Compound & Space group & System & Theory & Remark & Result \\
\hline
alpha-Al2O3 & R-3c & N on O's site next to a vacancy of O, charge +3 & r2SCAN meta-GGA & - & Al Bader charge (mean of 2 atoms, 1.9 Å from defect centre) 2.46 e; net Bader charge of one oxygen atom located 2.0 Å from the centre of the defect -1.13 e; O Bader charge (mean of 2 atoms, 2.5 Å from defect centre) -1.68 e; Al Bader charge (mean of 2 atoms, 2.7 Å from defect centre) 2.48 e; net Bader charge of one oxygen atom located 2.7 Å from the centre of the defect -1.66 e; O Bader charge (mean of 2 atoms, 3.0 Å from defect centre) -1.68 e \\
clean (10$\bar{1}$0)-oriented AlN surface & - & surface Al atom (bonded to 3 N, and to F of the adsorbate; level with the adsorbate-free surface's top heavy atom; Al-N 1.82 to 2.05 Å, Al-adsorbate F 1.76 Å) beside intact adsorbed WF6, coverage 1.08 per nm² & r²SCAN on r²SCAN+rVV10 geometries & partly dissociated, with a bond stretched by over 18%; at best metastable, as a reacted form is lower & ground-state Bader charge of Al 2.43 e; atoms-in-molecules (AIM) charge on Al with the core vacancy present and its charge counted 2.72 e \\